NbMo3S7Se [P3m1]
functional: HSE06+D3(BJ)
density of states within about 0.4 eV of the Fermi level: 0.165 states/eV per atom